Calculated properties

1. ZrVZn [Imma]: DFT (PBE) calculated energy gap 0.00 eV